We ran r2SCAN meta-GGA on Ti₅Mn₄ (No. 139) and found that its mass density is 5.75 g/cm³, its energy above the lowest-energy combination of other phases is 71 meV atom⁻¹, its cohesive energy (E_coh) is 4.08 eV atom⁻¹ and its N(E_F) is 1.00 per eV per atom. When Sr₄ON₂ (No. 91) is calculated with r2SCAN meta-GGA, the magnetization M is 0.00 μ_B/atom. We ran r2SCAN meta-GGA on VPt₂Al₃ (No. 164) (remark: the magnetic order is undecided) and found that its magnetization M is 0.02 μ_B/atom. We ran r2SCAN meta-GGA on AlF (No. 150) and found that its mass density is 2.98 g/cm³, its energy above the lowest-energy combination of other phases is 63 meV atom⁻¹, its cohesive energy (E_coh) is 4.75 eV atom⁻¹ and its N(E_F) is 0.11 per eV per atom. When Sc₅MgSi (No. 11) is calculated with r2SCAN meta-GGA, the mass density is 2.85 g/cm³, the energy above the lowest-energy combination of other phases is 92 meV atom⁻¹, the cohesive energy (E_coh) is 4.02 eV atom⁻¹ and the N(E_F) is 0.90 per eV per atom. We ran HSE06 hybrid DFT on Mn₃WO₆ (No. 148) and found that its magnetization M is 0.00 μ_B/atom. We ran r2SCAN meta-GGA on SrSc₃As₃ (No. 160) and found that its V/N is 24.3 Å³ per atom. We ran r2SCAN meta-GGA on Sr₃CoNbN₄ (No. 15) and found that its ΔH_f is -0.85 eV atom⁻¹. We ran r²SCAN+U on CaCoTeO₅ (No. 15) and found that its mass of O₂ liberated in step 1 per unit mass of starting material is 2.4 %. When Zn₂CrS₄ (No. 12) is calculated with r²SCAN+rVV10, the ΔH_f is -0.81 eV atom⁻¹. We ran r2SCAN meta-GGA on Fe₂Ga₃Al₅ (No. 7) and found that its maximum local moment m_max is 1.22 μB, its μ_0M_s is 0.00 T, its modulus of the electron spin polarization P(E_F) is 0.00 % and its energy gain of the FM state over the most stable alternative spin configuration is -18 meV per magnetic atom. When SnCF₈ (No. 113) is calculated with r²SCAN+rVV10, the magnetization M is 0.00 μ_B/atom. When Ca2NiZn2P3 (P63/mmc) is calculated with r2SCAN meta-GGA, the V/N is 18.4 Å³ per atom. When TaPt3 (Pm-3m) is calculated with r2SCAN meta-GGA, the magnetization M is 0.00 μ_B/atom. We ran r²SCAN+rVV10 on La₂S₃ (No. 167) and found that its mass density is 4.23 g/cm³ and its cohesive energy (E_coh) is 5.97 eV atom⁻¹. As measured, La2S3 (hexagonal) has a density of 4.911 g/cm³ (284 K). As measured, La2S3 (phase not stated) has a cohesive energy of 6.04 eV per atom (heats of formation). We ran r²SCAN+U on Co₃(AsO₄)₂ (No. 64) and found that its ΔH_f is -1.44 eV atom⁻¹. Measurements on Co3(AsO4)2 (phase not stated) find a formation enthalpy of -1864.3 kJ/mol, or -1.4863 eV/atom (298.15 K). When SrNbWO₆ (No. 11) is calculated with r2SCAN meta-GGA, the ΔH_f is -2.83 eV atom⁻¹. When LaTi₁₅O₂₄ (No. 148) (gap: own, wavelength: 589, thickness: 500) is calculated with r²SCAN+U, the calculated absorption onset relative to the band gap is 0.10 eV, the calculated Kane parameter E_p for the transition across the lowest direct bandgap is 0.01 eV, the index of refraction n for 589 nm light is 2.11 and the optical anisotropy Δn (589 nm) is 0.034. We ran r2SCAN meta-GGA on Y₃CoFe₃O₁₀ (No. 12) and found that its mass density is 5.14 g/cm³, its energy above the lowest-energy combination of other phases is 42 meV atom⁻¹ and its cohesive energy (E_coh) is 6.08 eV atom⁻¹. We ran r2SCAN meta-GGA on a (213̄0)-oriented Fe₆InSn surface (No. 187) and found that its surface energy is 1.48 J/m^2. When Ni₉Al₁₇O₃₄ (No. 12) is calculated with r²SCAN+U, the V/N is 9.8 Å³ per atom. We ran a photovoltaic cell's simulation (drift-diffusion, with HSE06's gap and AMSET on r²SCAN's bands) on CdZn₂TeSe₂ (No. 9) and found that its PCE under the lamp is 25.1 %, its PV cell fill factor in lamplight is 80 %, its short-circuit current density J_sc normalized to lamp irradiance is 324 mA/W and its open-circuit voltage under lamp illumination is 0.97 V. We ran HSE06 hybrid DFT on Ba₂SiTe₄ (No. 11) and found that its calculated E_g is 1.85 eV. We ran r²SCAN+rVV10 on PtHfIrO₆ (No. 14) and found that its maximum local moment m_max is 0.07 μB, its μ_0M_s is 0.02 T and its modulus of the electron spin polarization P(E_F) is 11 %.